Computed values

We ran SOGGA on Mg2SbN3 [C2/c] and found that its volume is 12.7 Å³ per atom.

When ordered CdS0.25Se0.5Te0.25 [P4/mmm] (at 4.5 GPa) is calculated with MACE-MPA-0 (machine-learned potential), the volume is 22.8 Å³ per atom.

We ran BEEF-vdW on SnCs2Br4I2 [I4/mmm] and found that its volume is 44.0 Å³ per atom.

When ZrAl2MgO6 [P-3m1] is calculated with rigid-ion Morse (force field), the volume is 10.6 Å³ per atom.